Task: estimate the r2SCAN result for hexagonal ZrTiAsP (P63mc).
Answer: Zr 4d PDOS at EF (states/eV/Zr atom) 0.44, Ti 3d PDOS at EF (states/eV/Ti atom) 0.70, As 4s PDOS at EF (states/eV/As atom) 0.005, As 4p PDOS at EF (states/eV/As atom) 0.042 and P 3p PDOS at EF (states/eV/P atom) 0.029

Q: What does r2SCAN give for orthorhombic TiVP (Pnma)?
A: The Ti 3d PDOS at EF (states/eV/Ti atom) is 0.60, the V 3d PDOS at EF (states/eV/V atom) is 0.56 and the P 3p PDOS at EF (states/eV/P atom) is 0.055.